Simulation summary

The point defect Ti_Nb (q = 0) in GaNbTiC (P63mc) (32 atoms per supercell) was studied in DFT-r2SCAN, where its mean outward shift of the defect site's first shell of neighbours equals -0.024 Å and its largest shift of a host atom equals 0.051 Å.
A (110) slab of tantalum monoxide (Pm-3m) (film thickness 15.8 Å) was studied in DFT-PBEsol, where its calculated band gap equals 0.00 eV.
Within PET-MAD-S 1.6 (machine-learned potential), the point defect V_Te (q = 0) (site 4 of 6) in a sheet of In3BiTe6 (40-atom host supercell, chemical potentials taken from the elemental phases) is found to have a defect formation energy of 1.30 eV.
The point defect V_Ti (q = 0) in SnPdTi6 (Pm-3) (32 atoms per supercell) was studied in DFT-r2SCAN, where its mean outward shift of the defect site's first shell of neighbours equals -0.014 Å and its largest shift of a host atom equals 0.273 Å.